Calculated properties

VTa₄TiC₆ in P3̄m1, trigonal by r²SCAN+D3(BJ)-ATM -> ΔH_f -0.79 eV per atom
BaSrCa₂Ni₄Si₄ in I4mm, tetragonal by HISS+SOC -> average DOS within approximately ±0.4 eV of the Fermi level 0.474 states/eV per atom
magnesium germanium diphosphide in Pna2₁, orthorhombic by HSE06 -> computed band gap E_g 2.15 eV [experimental value: MgGeP2 (sphalerite, F-43m): band gap 2.0 eV]
SrZrO3 in R-3c by HSE06 -> computed minimum direct band gap 5.390 eV
Ir₄Sn₃Pb₅ in P4̄3m, cubic by PBEsol -> ΔH_f 0.01 eV per atom
KNa2Au3Sb2 in R-3m by PET-OMAD-S (machine-learned potential) -> Hill shear modulus 14.45 GPa, polycrystalline Young's modulus (Hill) 37.30 GPa, stiffness matrix element C11 49.53 GPa, stiffness matrix element C12 23.65 GPa, stiffness matrix element C13 20.07 GPa, stiffness matrix element C33 42.68 GPa
BaMoSbO6 in P312 by HSE06 -> average DOS within approximately ±0.2 eV of the Fermi level 0.238 states/eV per atom
PtAl₇ in P2/m, monoclinic by LDA -> average DOS within approximately ±0.2 eV of the Fermi level 0.364 states/eV per atom